## SiO2 on (001) silicon (model 2), Si dangling bond (backed by three Si, a centre of the Pb family) near the interface, 1.3 Å from interface 2 on the Si side
HISS results
remark: one site in one model; the same calculation in HSE06 failed its lab check
thermodynamic transition level ε(0/-1) relative to the Si valence band maximum: 1.07 eV

## an O vacancy near the interface of HfO2/SiO2 on Si(001), 2.6 Å into the amorphous SiO2 from interface 3, the second interface of SiO2 with HfO2, at a site bonded to 1 Hf + 1 Si
HSE results
remark: one site in one model; this method missed its lab check
thermodynamic transition level ε(+2/0) relative to the Si valence band maximum: 0.34 eV
trap level depth Ec − Et for the +2/0 transition, relative to Ec of silicon: 0.79 eV
(+2/0) charge transition level above the a-HfO2 VBM: 3.56 eV
Ec − E(+2/0), amorphous HfO2: 2.00 eV
(+2/0) charge transition level above the a-SiO2 VBM: 4.16 eV
Ec − E(+2/0), amorphous SiO2: 3.31 eV

## H interstitial close to the Si(001)/Si3N4 interface, 0.5 Å deep in the Si from interface 1, bonds to 1 N at charge +1 vs. 1 Si at charge -1
r²SCAN results
remark: one site in one model; its depth differs with its charge; the same calculation in HSE06 missed its lab check
thermodynamic transition level ε(+1/-1) relative to the Si valence band maximum: 0.57 eV